DFT results

| Crystal | Space group | Case | Theory | Remark | Result |
|---|---|---|---|---|---|
| ordered Cs0.5K0.5CdSb | P-3m1 | - | TASK | - | hole effective mass (harmonic mean over directions) 0.108 m_e |
| HgZn2Te3 | Cc | - | PBEsol+D3(BJ) | - | hole effective mass (harmonic mean over directions) 0.112 m_e |
| MgZn2Se3 | I-4m2 | - | LDA | - | hole effective mass (harmonic mean over directions) 0.281 m_e |
| PbAt2 | R-3m | - | LDA | - | hole effective mass (harmonic mean over directions) 0.562 m_e |
| ordered Ga0.4Al0.6P0.8As0.2 | Imm2 | - | rSCAN | - | hole effective mass (harmonic mean over directions) 0.289 m_e |
| K2AuAgO4 | Amm2 | - | PBEsol | doubtful | hole effective mass (harmonic mean over directions) 2.522 m_e |
| Li2TlAsS4 | I-42m | - | r²SCAN | doubtful | hole effective mass (harmonic mean over directions) 0.745 m_e |
| Ga2TeSe4 | C2/m | - | HSE06+D3(BJ) | - | hole effective mass (harmonic mean over directions) 0.455 m_e; Voigt–Reuss–Hill shear modulus 19.67 GPa; Young's modulus (Voigt–Reuss–Hill average) 47.70 GPa; largest normal-mode wavenumber at the simulation cell's Brillouin-zone center 313.2 1/cm; VRH Poisson's ratio 0.213 |
| ordered W0.5Mo0.5S0.5Se1.5 | Pm | 2D sheet, 1L | rev-vdW-DF2 | - | hole effective mass (harmonic mean over directions) 0.554 m_e |
| Zr2Sn3S7Se3 | Cm | - | r²SCAN+D3(BJ) | - | hole effective mass (harmonic mean over directions) 0.720 m_e |
| PbGe2F6 | C2/m | - | OFR2 | - | hole effective mass (harmonic mean over directions) 1.392 m_e |
| ordered Ba0.5Sr0.5ZnO2 | Amm2 | - | WC | - | hole effective mass (harmonic mean over directions) 1.117 m_e; largest normal-mode wavenumber at the simulation cell's Brillouin-zone center 662.4 1/cm |
| ordered WS1.5Te0.5 | P2/m | - | rev-vdW-DF2 | - | hole effective mass (harmonic mean over directions) 0.793 m_e; Voigt–Reuss–Hill shear modulus 37.63 GPa; Young's modulus (Voigt–Reuss–Hill average) 91.98 GPa; VRH Poisson's ratio 0.222 |
| high tridymite (silica) | - | - | PBEsol | doubtful | hole effective mass (harmonic mean over directions) 1.462 m_e |
| HgAl2Te2Se2 | P1 | - | HSE06 | - | hole effective mass (harmonic mean over directions) 0.822 m_e |
| β-tin nitride | - | - | MS2 | doubtful | hole effective mass (harmonic mean over directions) 2.376 m_e |